Simulation summary

HSE06 hybrid DFT gives the O_i^× defect in Ca2MnSe4Sn (space group P2/m) (32-atom cell) a largest shift of a host atom of 0.577 Å.

r2SCAN meta-GGA predicts that a neutral Mg interstitial in Mg2ZnGa9 (space group P4/mmm) (24-atom cell) has a largest shift of a host atom of 4.076 Å.

r2SCAN meta-GGA predicts that the Sn_Te^× defect (site 2 of 3) in GeSn4Te5 (space group C2/m) (30-atom cell) (remark: doubtful: the cells may differ in a second way, such as a distortion that only some of them made, so their differences needn't come from the stated change) has a largest shift of a host atom of 0.224 Å.

r2SCAN meta-GGA gives the As_i^× defect in As4PSe3Y8 (space group R-3m) (32-atom cell) a largest shift of a host atom of 1.960 Å.

r2SCAN meta-GGA predicts that the Ru_i^× defect in As2LaRhRu (space group I-4m2) (25-atom cell) has a largest shift of a host atom of 0.457 Å.

r2SCAN meta-GGA predicts that the Si_Ge^× defect (site 2 of 2) in C3Ge2Si3 (space group Pm) (32-atom cell) has a largest shift of a host atom of 0.275 Å.

r2SCAN meta-GGA gives the Cu_i^× defect in Al2GaInSb4 (space group Amm2) (32-atom cell) a largest shift of a host atom of 0.139 Å.

r2SCAN meta-GGA predicts that the Yb_i^× defect in half-Heusler BiPdYb (24-atom cell) has a largest shift of a host atom of 0.184 Å.

r2SCAN meta-GGA predicts that the He_i^× defect in InNa3O8P2 (space group C2/m) (42-atom cell) has a largest shift of a host atom of 0.118 Å.

r2SCAN meta-GGA gives the Si_i^× defect in beta-N4Si3 (28-atom cell) a largest shift of a host atom of 0.269 Å.

r2SCAN meta-GGA predicts that a neutral Al interstitial in Ga3Al3As4Sb2 (space group Pmm2) (24-atom cell) has a largest shift of a host atom of 0.232 Å.

r2SCAN meta-GGA predicts that a neutral Br interstitial in CsMgBr3 (space group P63/mmc) (30-atom cell) has a largest shift of a host atom of 1.377 Å.